First-principles data

## Cs$_{2}$RbNi$_{3}$H$_{9}$ (cesium rubidium nickel hydride) (R$\bar{3}$m, #166)
r2SCAN results
volume per atom: 13.0 Å3/atom